Computed values

1. orthorhombic Sr6InSi2 in Immm, No. 71: DFT (r2SCAN) Sr 4d PDOS at EF (states/eV/Sr atom) 0.52, In 5s PDOS at EF (states/eV/In atom) 0.016, In 5p PDOS at EF (states/eV/In atom) 1.03, Si 3p PDOS at EF (states/eV/Si atom) 0.59
2. monoclinic Pt2GaGe in P2_1/m, No. 11: DFT (r2SCAN) Pt 5d PDOS at EF (states/eV/Pt atom) 0.14, Ga 4s PDOS at EF (states/eV/Ga atom) 0.026, Ga 4p PDOS at EF (states/eV/Ga atom) 0.15, Ge 4s PDOS at EF (states/eV/Ge atom) 0.050, Ge 4p PDOS at EF (states/eV/Ge atom) 0.17
3. orthorhombic La2Pd3Ag in Pnma, No. 62: DFT (r2SCAN) La 5d PDOS at EF (states/eV/La atom) 0.82, La 4f PDOS at EF (states/eV/La atom) 0.067, Pd 4d PDOS at EF (states/eV/Pd atom) 0.15, Ag 4d PDOS at EF (states/eV/Ag atom) 0.056
4. Nb3VC2As2 in P3m1: DFT (r2SCAN) Nb 4d PDOS at EF (states/eV/Nb atom) 0.54, V 3d PDOS at EF (states/eV/V atom) 1.00, C 2p PDOS at EF (states/eV/C atom) 0.078, As 4s PDOS at EF (states/eV/As atom) 0.016, As 4p PDOS at EF (states/eV/As atom) 0.16
5. monoclinic CrRhIr3 in Cm, No. 8: DFT (r2SCAN) Cr 3d PDOS at EF (states/eV/Cr atom) 0.74, Rh 4d PDOS at EF (states/eV/Rh atom) 0.77, Ir 5d PDOS at EF (states/eV/Ir atom) 0.80
6. orthorhombic LaPd3P in Aea2, No. 41: DFT (r2SCAN) La 5d PDOS at EF (states/eV/La atom) 0.20, La 4f PDOS at EF (states/eV/La atom) 0.019, Pd 4d PDOS at EF (states/eV/Pd atom) 0.12, P 3p PDOS at EF (states/eV/P atom) 0.19
7. monoclinic Zr3NiPd3As4 in Pm, No. 6: DFT (r2SCAN) Zr 4d PDOS at EF (states/eV/Zr atom) 0.22, Ni 3d PDOS at EF (states/eV/Ni atom) 0.15, Pd 4d PDOS at EF (states/eV/Pd atom) 0.068, As 4s PDOS at EF (states/eV/As atom) 0.004, As 4p PDOS at EF (states/eV/As atom) 0.062
8. orthorhombic Ca2Zn5Sn in Cmcm, No. 63: DFT (r2SCAN) Ca 3d PDOS at EF (states/eV/Ca atom) 0.61, Zn 3d PDOS at EF (states/eV/Zn atom) 0.008, Sn 5s PDOS at EF (states/eV/Sn atom) 0.020, Sn 5p PDOS at EF (states/eV/Sn atom) 0.68
9. tetragonal V2Ni9Pt in P4/mmm, No. 123: DFT (r2SCAN) V 3d PDOS at EF (states/eV/V atom) 0.60, Ni 3d PDOS at EF (states/eV/Ni atom) 0.36, Pt 5d PDOS at EF (states/eV/Pt atom) 0.63
10. hexagonal YFeCo3B in P6/mmm, No. 191: DFT (r2SCAN) Y 4d PDOS at EF (states/eV/Y atom) 0.34, Fe 3d PDOS at EF (states/eV/Fe atom) 0.38, Co 3d PDOS at EF (states/eV/Co atom) 0.95, B 2p PDOS at EF (states/eV/B atom) 0.16
11. MoFe2Ni9 in P4/mmm: DFT (r2SCAN) Mo 4d PDOS at EF (states/eV/Mo atom) 1.22, Fe 3d PDOS at EF (states/eV/Fe atom) 0.27, Ni 3d PDOS at EF (states/eV/Ni atom) 0.58
12. cubic BaSrMgGa in F-43m, No. 216: DFT (r2SCAN) Ba 5d PDOS at EF (states/eV/Ba atom) 0.81, Sr 4d PDOS at EF (states/eV/Sr atom) 0.68, Ga 4s PDOS at EF (states/eV/Ga atom) 0.038, Ga 4p PDOS at EF (states/eV/Ga atom) 1.82
13. monoclinic Ag5GaSn in C2/c, No. 15: DFT (r2SCAN) Ag 4d PDOS at EF (states/eV/Ag atom) 0.052, Ga 4s PDOS at EF (states/eV/Ga atom) 0.10, Ga 4p PDOS at EF (states/eV/Ga atom) 0.46, Sn 5s PDOS at EF (states/eV/Sn atom) 0.066, Sn 5p PDOS at EF (states/eV/Sn atom) 0.56
14. monoclinic Ba2PtAu6Bi in C2/m, No. 12: DFT (r2SCAN) Ba 5d PDOS at EF (states/eV/Ba atom) 0.32, Pt 5d PDOS at EF (states/eV/Pt atom) 0.33, Au 5d PDOS at EF (states/eV/Au atom) 0.075, Bi 6s PDOS at EF (states/eV/Bi atom) 0.022, Bi 6p PDOS at EF (states/eV/Bi atom) 0.41
15. orthorhombic K3AgSe4 in Immm, No. 71: r²SCAN+rVV10 Ag 4d PDOS at EF (states/eV/Ag atom) 0.29, Se 4p PDOS at EF (states/eV/Se atom) 0.76
16. tetragonal Ag6GaSb in P4/mmm, No. 123: DFT (r2SCAN) Ag 4d PDOS at EF (states/eV/Ag atom) 0.054, Ga 4s PDOS at EF (states/eV/Ga atom) 0.12, Ga 4p PDOS at EF (states/eV/Ga atom) 0.52, Sb 5s PDOS at EF (states/eV/Sb atom) 0.046, Sb 5p PDOS at EF (states/eV/Sb atom) 0.61